Calculations on Mg2CdZnO4 in P3m1 (+2.4% biaxial strain in the (11-20) plane) with PET-OMat-S (machine-learned potential) yield an elastic strain energy of 7.833 meV atom⁻¹ and an average in-plane normal stress (+ tensile, − compressive) of 4.013 GPa. With GW (G₀W₀@PBE), we obtain for marcasite-type FeSe2 in Pnnm, no. 58 (+1% biaxial strain in the (010) plane) a theoretical minimum direct band gap of 0.779 eV. Calculations on Sn3SiO8 in Immm with rigid-ion Morse (force field) yield a mean atomic volume of 11.1 Å³ per atom. Calculations on tetragonal SrSnO2 (strontium tin oxide) in P4mm, no. 99 with r2SCAN (remark: doubtful: it relaxed to a cell whose proportions differ from the given one's by over 8%) yield a theoretical minimum direct band gap of 1.907 eV. Calculations on tetragonal intermetallic AgAuSn in I4/mmm, no. 139 (+3% uniaxial strain along [110], other dimensions held) with PBEsol (remark: doubtful) yield an elastic strain energy of 8.027 meV atom⁻¹. Experimentally, AlLaO3 (R-3c) has a formation enthalpy of -3588 kJ/mol for La2Al2O6 (298 K). Calculations on rhombohedral AlLaO3 with r2SCAN (remark: doubtful: it includes the strain energy of another functional's geometry) yield a formation energy from the elements of -3.69 eV atom⁻¹. With HSE06, we obtain for Cs2AgInBr3Cl3 in Cmmm (remark: doubtful: it includes the strain energy of another functional's geometry) a relative energy vs. Fmm2 ordering of 39.75 meV atom⁻¹. With GFN1-xTB (tight binding), we obtain for orthorhombic ordered Zr0.25Ti0.75O2 in C222, no. 21 (+2.4% biaxial strain in the (010) plane) (remark: doubtful) an effective mass of electrons of 1.35 m_0.